crystal; space group; system; functional; remark; result
reaction Ni(EtCp)2* → Ni(EtCp)* + (EtCp)* on Ni/Si-terminated NiSi(111) precovered with 3.9 CH3 per nm²; -; in-plane cell area 1.54 nm²; harmonic transition-state theory on r2SCAN+rVV10//rev-vdW-DF2; "the same calculation in rev-vdW-DF2 missed its lab check on clean surfaces' barriers; a lower path may have been missed; any barrier to entering the layer is left out; DFT didn't follow the whole path; may be too fast, as any rise to the separated fragments isn't counted"; log10 of the unblocked reaction probability per gas-surface encounter at 300 °C (no blocking by the layer) -4.8
adsorbed H2 on RhAl(110) (mixed Al/Rh termination, Al precoverage 15.8 nm⁻²); -; in-plane cell area 1.01 nm²; optB88-vdW//rev-vdW-DF2; the same calculation in rev-vdW-DF2 missed its lab check on clean surfaces; chemisorption or physisorption energy (negative if bound) -0.06 eV
tetragonal silica; P41212; α-cristobalite, shear on (010) along [100], other stresses relaxed; r2SCAN meta-GGA; -; "shear force per unit deformed area at 21% shear strain 5.54 GPa; shear force per unit deformed area at 24.5% shear strain 6.42 GPa; shear force per unit deformed area at 28% shear strain 7.30 GPa; shear force per unit deformed area at 31.5% shear strain 8.24 GPa; shear force per unit deformed area at 35% shear strain 9.26 GPa; shear force per unit deformed area at 38.5% shear strain 10.4 GPa"
molybdenite (molybdenum disulfide); P63/mmc; Mn_Mo center; HSE06 hybrid DFT; this method missed its lab check on levels; "E_ZPL (electron capture, initial charge 0) 0.68 eV; classical nonradiative multiphonon (NMP) barrier for electron capture in charge state 0 1.08 eV; luminescence band maximum for radiative capture of an electron by the defect with charge 0 0.60 eV"
β-PbF2 (111) facet; -; ligand transfer F* + AlCl(CH3)2 → Cl* + AlF(CH3)2, which hands Cl to a top Pb atom (originally bonded to 7 F), surface area of 1.35 nm² per cell; HSE06-D3(BJ)//r2SCAN+rVV10; not checked against measurements; E_ads of the reactant prior to reaction (more negative = stronger binding) -2.05 eV
amorphous oxide of Ga and Zn in the atomic ratio 1:2; -; "O atom (neighbours Zn at 1.81 Å (which has 3 O), Ga at 1.86 Å (4 O), Zn at 1.99 Å (4 O); 2.44 Å from the defect) at an O vacancy (charge +2; the missing O was bonded to 1 Ga and 3 Zn; nearest metals Ga at 2.1 Å, Zn at 2.4 Å, Zn at 2.4 Å, Zn at 2.6 Å and Zn at 3.3 Å), broadened by 1 eV, energy scale aligned to the experimental peak of ZnO"; r2SCAN with half a core hole; "such values missed their lab check; a learned potential made the glass; includes a lasting rearrangement of the glass"; "E_onset (O K-edge, σ = 0.25 Mb) 531.52 eV; O K-edge XAS centroid (528–548 eV) 538.91 eV; E_peak (O K-edge XAS, peak 1 of 3) 536.7 eV; energy position of oxygen K-edge XANES peak 2 of 3 544.1 eV; O K-edge photoabsorption peak location (no. 3 of 3) 546.4 eV"
amorphous InGaZnO_x (In/Ga/Zn molar ratio 3/1/1); -; "O atom (neighbours Ga at 1.85 Å (which has 4 O), Ga at 1.87 Å (4 O), In at 2.12 Å (5 O); 2.42 Å from the defect) at an O vacancy (charge +2; the missing O was bonded to 2 In and 1 Ga; nearest metals Ga at 2.1 Å, In at 2.2 Å, In at 2.3 Å, In at 3.2 Å and Zn at 3.3 Å)"; r2SCAN meta-GGA; "such values missed their lab check; a learned potential made the glass; includes a lasting rearrangement of the glass"; "NQCC C_Q for ¹⁷O 5.08 MHz; asymmetry parameter η of the electric field gradient tensor 0.08"
elementary step N2H4* → NH2NH* + H* on I-covered Mo(321) with 6.3 preadsorbed I atoms per nm²; -; in-plane cell area 1.11 nm²; rev-vdW-DF2; the barrier may be too high, as the path starts above the reactants' lowest state; "N-H bond length in the transition state (breaking bond) 1.28 Å; magnitude of the TS imaginary frequency with the slab atoms held fixed 989 cm⁻¹; net adsorbate charge at the transition state from Bader analysis -0.29 e; ZPE(TS) − ZPE(reactant state) -0.18 eV"
monoclinic ZrO2; P21/c; Pt on Zr's site, charge -3, spin 1/2, about C1 symmetry, nucleus: O with 2 Zr at 1.97 to 2.06 Å and 1 Pt at 2.21 Å, 2.21 Å from the atom with the most spin; r2SCAN on HSE06 geometries; this charge is never the stable one; "eQV_zz/h at the ¹⁷O nucleus -2.20 MHz; ∫(ρ↑ − ρ↓) dV over the atom's Voronoi cell 0.085 electrons"
the reaction WO2(C2H5)Cl* + H* → WO2Cl* + C2H6* on W(110); -; -; RPBE//rev-vdW-DF2; this method puts whole depositions too far uphill; ΔE_rxn (species adsorbed separately) 0.18 eV
amorphous InGaZnO4 of low density (5.24 g/cm³); -; O atom (neighbours In at 2.07 Å (which has 5 O), In at 2.13 Å (6 O), In at 2.15 Å (5 O)), defect-free, quenched sample 6, 1 eV broadening, energy scale calibrated to ZnO's measured peak; r2SCAN with a full core hole; "such values missed their lab check; a learned potential made the glass"; 5th peak energy in O K-XANES (of 5 peaks) 545.3 eV
polar orthorhombic (Pca21) Hf0.5Zr0.5O2 with Ca on 6.25% of the cation sites and compensating vacancies on 3.12% of the O sites; -; (001) layer, -2% biaxial strain, one quasi-random Hf15Zr15Ca2O62 structure, lowest polarization-inversion path found with no constraint on the path, 32 formula units; HSE06 on r2SCAN+rVV10 geometries; -; theoretical band-gap energy (at the transition state) 5.13 eV